| crystal | case | theory | remark | energy of molecular adsorption, with negative values meaning bound [eV] |
|---|---|---|---|---|
| amorphous SiO2 with 4.1 OH per nm² | MoO2Br2 adsorbed on a full inhibitor layer of acetic acid (bound by AcOH + OH* → C2H3O2* + H2O; 3.4 per nm²), 1.45 nm² cell | HSE06-D3(BJ)//r²SCAN+rVV10 | not checked against measurements; one patch of a glass that a learned potential made; the slab has a lower form | -0.93 |
| Ru (0001), bare | RuO4 adsorbed on a full inhibitor layer of pyridine (bound by pyridine → pyridine*; 2.5 per nm²), less one molecule per cell,, in-plane cell area 1.57 nm² | rev-vdW-DF2//r²SCAN+rVV10 | not checked against measurements | -4.08 |
| amorphous Si3N4 film surface with NH2 and NH site densities of 4.3 and 4.3 nm⁻², respectively | MoCl5 adsorbed on a full inhibitor layer of CF3C2H4SH (bound by CF3C2H4SH + NH2* → C3H4SF3* + NH3; 3.4 per nm²), less one molecule per cell,, in-plane cell area 1.16 nm² | HSE06-D3(BJ)//r²SCAN+rVV10 | not checked against measurements; one patch of a glass that a learned potential made; the reference layer relaxed to a lower form; the slab has a lower form | -1.16 |
| W (110), bare | tricarbonyl(trimethylenemethane)ruthenium adsorbed on a full inhibitor layer of aniline (bound by aniline → C6H6N* + ½ H2; 2.0 per nm²), in-plane cell area 1.48 nm² | rev-vdW-DF2//r²SCAN+rVV10 | not checked against measurements; the adsorbed molecule has taken so much charge that it has all but reacted | -4.49 |